Simulation summary

According to r²SCAN+rVV10, the reaction 1/2 S2(g) → S(surface) on S-adsorbed Ru(10-10) (θ = 1.1 S/nm², initially adsorbate-free surface) (cell area 0.92 nm²) (remark: this method missed its lab check; r2SCAN+rVV10's magnetism here may be an artefact) has an average ΔE of reaction over the coverage range from zero to the present coverage of -3.77 eV.
At the PBEsol (partly with r²SCAN force constants) + T-matrix level, a Be atom occupying a C lattice site in 3C-SiC (neutral defect with 2 unpaired electrons) (remark: not checked against measurements; leaves out scattering by the defect's spin or reorientation; from a small supercell, whose images affect the defect strongly) shows a lowest resonant phonon-scattering frequency, sharp or broad, from the scattering phase shifts of 3.8 THz.
According to optB86b-vdW on r²SCAN geometries, Re diffusing by the vacancy mechanism in HfC (space group Fm-3m, cubic) (substitutional on the Hf site, paired with V_Hf) (remark: not checked against measurements) has a binding energy of the solute–vacancy pair (positive values mean binding) of 1.08 eV.
According to optB88-vdW//rev-vdW-DF2, the reaction HCHO* → CH2* + O* on Mo(110) precovered with 2.3 acac per nm² (1.75 nm² cell, acac: acetylacetonate) (remark: the same calculation in rev-vdW-DF2 missed its lab check on clean surfaces' barriers; the layer has a lower arrangement that the search missed; the clean surface's cell may differ in width) has a transition-state energy relative to that on the clean surface, both referenced to the gas phase of 0.65 eV.